First-principles data

- Si(100)(2×1)-H, one H atop each dimer atom, etch step (*Ge)2(*GeH)SiF + HF(g) → (*Ge)(*GeH)SiF2 + *GeH (HF breaking the Si-Ge back bond; Ge in place of three of the site's Si neighbours), 1.18 nm² cell: ωB97M-V//r2SCAN+rVV10 (remark: not checked against measurements) adsorption energy E<sub>ads</sub> prior to reaction, with negative values for exothermic adsorption -0.36 eV, reaction energy ΔE<sub>r</sub> from the isolated reactants to the product -0.73 eV
- amorphous SiO<sub>2</sub> with an OH coverage of 4.1 nm⁻², etch step (*O)2SiF2 + H2O(g) → (*O)SiF2(OH) + *OH (H2O breaking the Si-O back bond), at a site where one Si atom starts bonded to F at 1.58, F at 1.58, O at 1.59, O at 1.61 Å, 1.45 nm² cell: rev-vdW-DF2//r2SCAN+rVV10 (remark: not checked against measurements; one patch of a glass that a learned potential made; one site of one small amorphous model; the reference surface relaxed to a lower form; the surface is metastable, as it has a lower form) adsorption energy E<sub>ads</sub> prior to reaction, with negative values for exothermic adsorption -0.35 eV, reaction energy ΔE<sub>r</sub> from the isolated reactants to the product -0.21 eV, ΔE (separated reactants → product, best site) -0.44 eV
- Si0.5Ge0.5(100)-(2×1), with one H on each dimer atom, etch step (*Ge)(*GeH)(*Si)SiH + H2O(g) → (*Ge)(*Si)SiH(OH) + *GeH2 (H2O breaking the Si-Ge dimer bond), at a site where one Si atom starts bonded to H at 1.49, Si at 2.36, Ge at 2.40, Ge at 2.45 Å, 1.22 nm² cell: rev-vdW-DF2//r2SCAN+rVV10 (remark: not checked against measurements; one random arrangement of the alloy) adsorption energy E<sub>ads</sub> prior to reaction, with negative values for exothermic adsorption -0.14 eV, reaction energy ΔE<sub>r</sub> from the isolated reactants to the product -0.63 eV, ΔE (separated reactants → product, best site) -0.70 eV